| crystal | system | method | remark | result |
|---|---|---|---|---|
| gaseous WCl4(C2H4) | name: tetrachloro(ethylene)tungsten | ωB97M-V//ωB97X-D3(BJ) | not checked against measurements; a ground state's spin is unsure | EA_ad 3.37 eV |
| bare Si(100) slab with p(2×2) dimer buckling | F atom (in C2F3O2; bonded to C; one of 3 alike) of reacted CF3COOH (split into C2F3O2 (on Si) and H (on Si)), surface concentration Γ = 0.85 nm⁻² | PBEsol ΔSCF on r²SCAN+rVV10 geometries | not checked against measurements; other products may be lower | F 1s binding energy minus that of F bonded to C in gaseous CF3COOH -2.10 eV |
| the reaction Ni(Me-amd)* + O* → Ni(CH3NC(CH3)NCH2)* + OH* on Ni(111) | Me-amd: N,N'-dimethylacetamidinate | optB88-vdW//rev-vdW-DF2 | the same calculation in rev-vdW-DF2 missed its lab check | activation energy relative to the separately adsorbed reactants 1.26 eV |
| gaseous Bi(NMe2)2 | - | PBE0-D3(BJ) | - | central-atom-to-ligand Bi-N distance 2.128 Å; IAO atomic charge at the Bi centre 0.65 e; q_Bader(Bi), central atom 0.93 e |
| Ru(0001), with a quarter layer of O in hcp hollows (2×2) | Pt atom (in C8H13Pt; bonded to 7 C, and to 2 Ru of the surface) of the adsorbed product of the step Pt(MeCp)Me3 → Pt(MeCp)Me2* + Me*, coverage 0.99 per nm² | r²SCAN ΔSCF on r²SCAN+rVV10 geometries | not checked against measurements; the product may have lower forms; less sure for a transition metal in a compound | core-level Pt 4f7/2 binding-energy shift (relative to Pt bonded to 8 C in gaseous Pt(MeCp)Me3, after adding the adsorbate-free surface's work function) -1.06 eV; initial-state part of the Pt 4f7/2 shift (relative to Pt bonded to 8 C in gaseous Pt(MeCp)Me3, after adding the adsorbate-free surface's work function) 1.72 eV; final-state (screening) part of the Pt 4f7/2 shift (relative to Pt bonded to 8 C in gaseous Pt(MeCp)Me3, after adding the adsorbate-free surface's work function) -2.78 eV |
| low-density amorphous InGaZnO4 (5.53 g/cm³) | O atom (bonded to 2 In and 1 Zn; 1.90 Å from the defect) at an O vacancy holding two H (charge 0; as two H on metals; the missing O was bonded to 4 In; nearest metals In at 2.1 Å, In at 2.3 Å, In at 2.3 Å, In at 2.5 Å and Zn at 3.5 Å) | r2SCAN | not checked against measurements; a learned potential made the glass; the structure isn't a minimum in HSE06; with the core hole its sign may differ | O 1s binding energy shift without final-state effects, relative to the O average in the defect-free film -0.40 eV; initial-state O 1s core-level shift (CLS) from the same atom's binding energy in the pristine structure 0.00 eV |
| CH3CCH2* + O* -> CH3CCH* + OH* on Mo (110) | - | optB88-vdW//rev-vdW-DF2 | the same calculation in rev-vdW-DF2 missed its lab check; a lower path, on which other bonds change too, may exist | activation energy relative to the separately adsorbed reactants 1.32 eV |
| the reaction Mo(NH)F2* → MoNF2* + H* on Mo/N-terminated β-Mo2N(001) | - | harmonic transition-state theory on optB88-vdW//rev-vdW-DF2 | the same calculation in rev-vdW-DF2 missed its lab check on barriers; the barrier may be too low, as DFT didn't follow the whole path | lg(k_fwd/s⁻¹) at 200 °C 1.9; lg(k_fwd/s⁻¹) at 300 °C 3.8; lg(k_fwd/s⁻¹) at 400 °C 5.1; log₁₀(k_−1/s⁻¹), reverse step, per site with θ = 1 for each reacting adsorbate, T = 300 °C 3.6 |